First-principles data

[r²SCAN] hexagonal SnMgLa in P6_3/mmc, No. 194: Drude plasma energy ħΩ_p = 1.84 eV, RMS Fermi velocity = 4.16 ×10⁵ m/s, figure of merit ρ0λ = 62.5 ×10⁻¹⁶ Ω m², minimum plasma frequency = 1.59 eV, maximum Drude plasma frequency = 1.95 eV, product of resistivity and electron mean free path along the most favourable axis = 55.1 ×10⁻¹⁶ Ω m²
[r²SCAN] YCu9Sn2 in P4/mbm: Drude plasma energy ħΩ_p = 3.02 eV, RMS Fermi velocity = 4.90 ×10⁵ m/s, figure of merit ρ0λ = 28.7 ×10⁻¹⁶ Ω m²